amorphous Si3N4 film surface with NH2 and NH site densities of 4.3 and 4.3 nm⁻², respectively, reaction N-H* + MoO2Br2 → N-MoO2Br* + HBr at a full inhibitor layer of acetic acid (bound by AcOH + NH2* → C2H3O2* + NH3; 4.3 per nm²), less one molecule per cell,, 1.16 nm² supercell, gas pressure 10 Pa | transition-state theory on rev-vdW-DF2//r2SCAN+rVV10 (remark: not checked against measurements; its edge-sharing tetrahedra may be unusually reactive; one patch of a glass that a learned potential made; the slab has a lower form; with estimated vibrations) | Arrhenius activation energy at 400 °C, relative to the adsorbed state 1.24 eV | log10 of the rate constant from the adsorbed state in s⁻¹ at 400 °C 3.9 | log10 of the reverse rate constant in s⁻¹ at 400 °C 11.5 | log10 of the fraction of impinging molecules that react at 400 °C -5.9
non-crystalline SiO2 with 4.1 surface OH groups per square nanometer, reaction O-H* + Ru(tmm)(CO)3 → O-Ru(CO)3(tmm·H)* (Ru(tmm)(CO)3 = tricarbonyl(trimethylenemethane)ruthenium) at a full inhibitor layer of methanesulfonic acid (bound by MeSO3H + OH* → CH3SO3* + H2O; 3.4 per nm²), less one molecule per cell,, 1.45 nm² supercell, gas pressure 10 Pa | transition-state theory on r2SCAN+rVV10 (remark: not checked against measurements; from a constrained structure, not a true saddle; one patch of a glass that a learned potential made; the slab has a lower form; with estimated vibrations) | Arrhenius activation energy at 250 °C, relative to the adsorbed state 1.33 eV | log10 of the frequency factor for reaction of the adsorbed molecule in s⁻¹ at 250 °C 11.9 | log10 of the rate constant from the adsorbed state in s⁻¹ at 250 °C -0.8 | log10 of the reverse rate constant in s⁻¹ at 250 °C 6.7 | log10 of the site-normalised forward rate (s⁻¹) at 250 °C, reverse step neglected -7.3
non-crystalline HfO2 with 6.7 surface OH groups per square nanometer, reaction OH* + triazole → C2H2N3* + H2O (triazole = 1,2,4-triazole), 1.19 nm² supercell, gas pressure 10 Pa | transition-state theory on r2SCAN+rVV10 (remark: this method missed its lab check on sticking probabilities; a lower path may exist; one patch of a glass that a learned potential made) | Arrhenius activation energy at 250 °C, relative to the adsorbed state 0.57 eV | log10 of the frequency factor for reaction of the adsorbed molecule in s⁻¹ at 250 °C 12.8 | log10 of the rate constant from the adsorbed state in s⁻¹ at 250 °C 7.3 | log10 of the fraction of impinging molecules that react at 250 °C -0.1
Ru(0001), with a full layer of H in fcc hollows, reaction MoCl5 → MoCl4* + Cl*, 1.01 nm² cell, gas at 10 Pa | transition-state theory on r2SCAN+rVV10 (remark: this method missed its lab check on sticking probabilities; another reaction may be faster; crowded by its periodic images; the adsorbed molecule is an ion) | Arrhenius activation energy at 250 °C, relative to the adsorbed state 0.42 eV | log10 of the frequency factor for reaction of the adsorbed molecule in s⁻¹ at 250 °C 11.7 | log10 of the rate constant from the adsorbed state in s⁻¹ at 250 °C 7.6 | log10 of the site-normalised forward rate (s⁻¹) at 250 °C, reverse step neglected 2.0
bare (110) face of tungsten, reaction Hf(NMe2)4 → C8H23HfN4* + H* (by C-H scission; Hf(NMe2)4 = tetrakis(dimethylamido)hafnium) at a full inhibitor layer of butyl(dimethylamino)dimethylsilane (bound by SiMe2(nBu)(NMe2) → SiC8H20N* + ½ H2; 2.0 per nm²), 1.48 nm² supercell, gas pressure 10 Pa | transition-state theory on r2SCAN+rVV10 (remark: not checked against measurements; an unconfirmed saddle; the inhibitors move aside, over an unknown barrier; with estimated vibrations) | Arrhenius activation energy at 250 °C, relative to the adsorbed state 1.30 eV | log10 of the frequency factor for reaction of the adsorbed molecule in s⁻¹ at 250 °C 8.5 | log10 of the rate constant from the adsorbed state in s⁻¹ at 250 °C -4.0 | log10 of the reverse rate constant in s⁻¹ at 250 °C 6.6 | log10 of the fraction of impinging molecules that react at 250 °C -15.4
non-crystalline Al2O3 with 7.2 surface OH groups per square nanometer, reaction O-H* + HfCl4 → O-HfCl3* + HCl at a full inhibitor layer of ethanol (bound by EtOH + OH* → C2H5O* + H2O; 5.4 per nm²), less one molecule per cell,, 1.11 nm² supercell, gas pressure 10 Pa | transition-state theory on HSE06-D3(BJ)//r2SCAN+rVV10 (remark: not checked against measurements; one patch of a glass that a learned potential made; the slab has a lower form; with estimated vibrations) | Arrhenius activation energy at 250 °C, relative to the adsorbed state 0.91 eV | log10 of the rate constant from the adsorbed state in s⁻¹ at 250 °C 4.3 | log10 of the reverse rate constant in s⁻¹ at 250 °C 12.3 | log10 of the fraction of impinging molecules that react at 250 °C 0.0
bare (111) face of copper, reaction HfCl4 → HfCl3* + Cl* at a full inhibitor layer of CF3COOH (bound by CF3COOH → C2O2F3* + ½ H2; 6.1 per nm²), less one molecule per cell,, 1.48 nm² supercell, gas pressure 10 Pa | transition-state theory on r2SCAN+rVV10 (remark: not checked against measurements; from a constrained structure, not a true saddle; the inhibitors move aside, over an unknown barrier; the top may be a constrained point on the way into the layer; with estimated vibrations) | Arrhenius activation energy at 250 °C, relative to the adsorbed state 0.34 eV | log10 of the frequency factor for reaction of the adsorbed molecule in s⁻¹ at 250 °C 14.0 | log10 of the rate constant from the adsorbed state in s⁻¹ at 250 °C 10.7 | log10 of the reverse rate constant in s⁻¹ at 250 °C 2.0 | log10 of the site-normalised forward rate (s⁻¹) at 250 °C, reverse step neglected 3.8
O-terminated TiN(111) with 1 ML O on the sites of the next N layer and H on 1/3 of the O atoms, reaction O-H* + HfCp2Me2 → O-Hf(C5H5)2Me* + CH4 (HfCp2Me2 = bis(cyclopentadienyl)dimethylhafnium), 0.93 nm² supercell, gas pressure 10 Pa | transition-state theory on optB88-vdW//r2SCAN+rVV10 (remark: r2SCAN+rVV10 missed its lab check on sticking probabilities; a higher saddle may lie on the way) | Arrhenius activation energy at 250 °C, relative to the adsorbed state 0.68 eV | log10 of the rate constant from the adsorbed state in s⁻¹ at 250 °C 6.4 | log10 of the fraction of impinging molecules that react at 250 °C -2.4